r²SCAN predicts that V3WIr4 [Cmmm] has a formation energy per atom of -0.5 eV atom⁻¹.
r²SCAN predicts that V8Ga4CN3 [P-3m1] has a formation energy per atom of -0.8 eV atom⁻¹.